According to r2SCAN+rVV10, a surface O atom (bonded to H and Zn; accepting an H bond from O; 0.2 Å above the adsorbate-free surface's top heavy atom) beside the adsorbed product of the step O-H* + SnBr4 → O-SnBr3* + HBr on hydroxylated wurtzite ZnO(0001) surface with 5.6 OH per nm² in bridge sites (adsorption density 0.92 nm⁻²) (remark: the slab has an unscreened polarization field; the product may have lower forms) has an O–H bond length of 0.96 Å, an O–Zn bond length of 1.97 Å and a H-to-acceptor distance in the hydrogen bond received from oxygen of 1.60 Å. According to r2SCAN+rVV10, a surface O atom (bonded to H and Si, and to Ti of the adsorbate; 3.3 Å below the adsorbate-free surface's top heavy atom) beside intact adsorbed TiBr4 on α-cristobalite SiO$_2$(101) surface with 2.4 OSi(CH3)3 and 2.4 OH groups per nm² (adsorption density 0.61 nm⁻²) (remark: one of several forms of this termination) has an O–H bond length of 0.97 Å, an O–Si bond length of 1.67 Å and a surface–adsorbate O–Ti bond length of 2.27 Å. According to r2SCAN+rVV10, a surface O atom (bonded to H and Ga, and to Zr of the adsorbate; 0.3 Å below the adsorbate-free surface's top heavy atom) beside the adsorbed product of the step O-H* + Zr(NMe2)4 → O-Zr(NMe2)3* + HNMe2 on β-phase Ga$_2$O$_3$ (010) facet with a hydroxyl layer of 5.8 terminally bound and 5.8 bridge-bonded OH per nm² (adsorption density 0.73 nm⁻²) (remark: the product may have lower forms) has an O–H bond length of 0.96 Å, an O–Ga bond length of 1.87 Å and a surface–adsorbate O–Zr bond length of 2.17 Å. At the r2SCAN+rVV10 level, an O atom (in ClH2OSi; bonded to H and Si; donating an H bond to O) of the adsorbed product of the step O-SiHCl2* + H2O → O-SiHCl(OH)* + HCl (earlier: SiHCl3 binds at O-H and loses Cl as HCl) on amorphous InGaZnO$_4$ with 6.9 OH groups/nm² (adsorption density 0.86 nm⁻²) (remark: one small patch, and a learned potential made the glass; the surface is metastable, as it has a lower form; the product may have lower forms) shows an O–H bond length of 0.99 Å, an O–Si bond length of 1.60 Å, a hydrogen-bond distance from the donated H to the O acceptor of 1.65 Å and a height above the topmost non-hydrogen atom of the adsorbate-free surface of 1.3 Å. At the r2SCAN+rVV10 level, an O atom (bonded to H and S) of intact adsorbed MeSO3H on bare Co(0001) (coverage 1.19 per nm²) (remark: at best metastable, as a reacted form is lower) shows an O–H bond length of 1.00 Å, an O–S bond length of 1.57 Å and a height above the topmost non-hydrogen atom of the adsorbate-free surface of 3.1 Å. According to r2SCAN+rVV10, a surface O atom (bonded to H and 2 La; 0.1 Å above the adsorbate-free surface's top heavy atom) beside the adsorbed product of the step O-Zr(NEtMe)3* + H2O → O-Zr(NEtMe)2(OH)* + HNEtMe (earlier: Zr(NEtMe)4 binds at O-H and loses NEtMe as HNEtMe) on hexagonal La$_2$O$_3$(0001) hydroxylated to 10.0 OH groups/nm² (adsorption density 0.83 nm⁻²) (remark: one of several forms of this termination; the surface is metastable, as it has a lower form; the product may have lower forms) has an O–H bond length of 0.96 Å, a length of the shortest oxygen–lanthanum bond of 2.46 Å and a largest bond length d(O–La) of 2.48 Å. According to r2SCAN+rVV10, a surface O atom (bonded to H and 3 In; 0.8 Å below the adsorbate-free surface's top heavy atom) beside reacted acetic acid (split into C2H3O2 (on In) and H (on O)) on In$_2$O$_3$(111) (bixbyite, hydroxylated, bridging OH: 3.4 nm⁻²) (adsorption density 0.56 nm⁻²) (remark: other products may be lower) has an O–H bond length of 0.97 Å, a length of the shortest oxygen–indium bond of 2.25 Å and a largest bond length d(O–In) of 2.31 Å. At the r2SCAN+rVV10 level, a surface O atom (bonded to H and Sn, and to Ga of the adsorbate; level with the adsorbate-free surface's top heavy atom; one of 2 alike) beside the adsorbed product of the step O-H* + O-GaMe2* → (O)2GaMe* + CH4 (earlier: GaMe3 binds at O-H and loses Me as CH4) on hydroxylated SnO$_2$(110) surface of rutile carrying 4.7 terminal plus 4.7 bridging OH per nm² (adsorption density 0.78 nm⁻²) (remark: the product may have lower forms) shows an O–H bond length of 0.97 Å, an O–Sn bond length of 2.08 Å and a surface–adsorbate O–Ga bond length of 2.05 Å.